{"compound": "Sc-Zr-Ag compound Sc4ZrAg3", "space_group": "P4/mmm, #123", "system": "substitutional Pt impurity at the Ag site (Pt_Ag) (14-fold site), 1/12 substitution", "method": "PBEsol", "substitutional energy [eV]": -2.0}
{"compound": "Be1 Cu2 Si1 Te4", "space_group": "I-42m, #121", "system": "substitutional Zn impurity at the Cu site (Zn_Cu), 1/8 substitution", "method": "PET-OMat-S+D3(BJ) (machine-learned potential)", "substitutional energy [eV]": 0.0}
{"compound": "ZnIr2Te4", "space_group": "I41/amd", "system": "In substituting for Zn, 1 in 4", "method": "PBEsol", "substitutional energy [eV]": 0.5}
{"compound": "ordered InAs0.75Sb0.25", "space_group": "Pmm2, #25", "system": "substitutional Sn impurity at the As site (Sn_As) (site 2 of 2), 1/12 substitution", "method": "PET-OMAD-S+D3(BJ) (machine-learned potential)", "substitutional energy [eV]": 1.0}
{"compound": "zinc telluride ZnTe", "space_group": "P6422, #181", "system": "substitutional Ni impurity at the Zn site (Ni_Zn), 1/12 substitution", "method": "SevenNet-0+D3(BJ) (machine-learned potential)", "substitutional energy [eV]": 0.6}
{"compound": "Rh-Ni compound Rh7Ni", "space_group": "Fm-3m, #225", "system": "substitutional Cu impurity at the Ni site (Cu_Ni), 1/4 substitution", "method": "PBEsol", "substitutional energy [eV]": 0.1}
{"compound": "L10 NiFe", "system": "substitutional Mn impurity at the Fe site (Mn_Fe), 1/16 substitution", "method": "SevenNet-l3i5 (machine-learned potential)", "substitutional energy [eV]": 0.1}
{"compound": "NiAs-type AlP", "system": "substitutional S impurity at the P site (S_P), 1/24 substitution", "method": "PET-MAD-S 1.6 (machine-learned potential)", "substitutional energy [eV]": -1.5}
{"compound": "C3 Ge1 Si2", "space_group": "Cm, #8", "system": "substitutional Sb impurity at the Si site (Sb_Si) (3-fold site), 1/12 substitution", "method": "r2SCAN+SOC", "substitutional energy [eV]": 3.6}
{"compound": "ordered In0.25Ga0.75P0.875As0.125", "space_group": "R3m, #160", "system": "substitutional Si impurity at the Ga site (Si_Ga) (site 5 of 6), 1/18 substitution", "method": "HSE06", "remark": "doubtful: it includes the strain energy of another functional's geometry", "substitutional energy [eV]": 1.8}
{"compound": "ScMn6Sn6", "space_group": "P6/mmm", "system": "In substituting for Sn (site 3 of 3), 1 in 18", "method": "r2SCAN", "remark": "doubtful", "substitutional energy [eV]": 0.2}
{"compound": "V2CS", "space_group": "R-3m", "system": "I substituting for S, 1 in 7", "method": "r2SCAN", "substitutional energy [eV]": 3.3}
{"compound": "Rh-Co compound Rh7Co", "space_group": "Fm-3m, #225", "system": "substitutional Ni impurity at the Co site (Ni_Co), 1/4 substitution", "method": "SevenNet-l3i5 (machine-learned potential)", "remark": "not the ground state", "substitutional energy [eV]": 0.0}
{"compound": "γ-Ge3N4", "space_group": "Fd-3m", "system": "Ta substituting for Ge (4-fold site), 1 in 12", "method": "PBEsol", "substitutional energy [eV]": -0.7}
{"compound": "TiRh3", "space_group": "Pm-3m", "system": "Zn substituting for Rh, 1 in 24", "method": "PET-OMat-S (machine-learned potential)", "substitutional energy [eV]": 0.0}
{"compound": "Ca2BiS", "space_group": "R-3m", "system": "P substituting for S, 1 in 7", "method": "HSE06", "substitutional energy [eV]": 1.1}